Calculated properties

formula; symmetry; case; functional; formation energy (charge 0, Fermi level at VBM) [eV]; formation energy (charge -1, Fermi level at VBM) [eV]; formation energy (charge -2, Fermi level at VBM) [eV]; formation energy (charge -3, Fermi level at VBM) [eV]
orthorhombic Li2GeO3; Cmc21; Li antisite on the Ge site (Li_Ge), in the growth that favours it most; r²SCAN with HSE06 band edges; 3.09; 6.09; 10.17; 15.14